orthorhombic Br$_4$KPdRb (space group #47), 3 GPa | HSE06 hybrid DFT | longest distance from K to its first shell of neighbours: 3.260 Å | change in volume: -16.53 %
KTl2TaO4 (space group Cm), -1.5% biaxial strain in the (001) plane | r2SCAN meta-GGA | longest distance from K to its first shell of neighbours: 2.741 Å | strain normal to the (001) plane: 0.862 %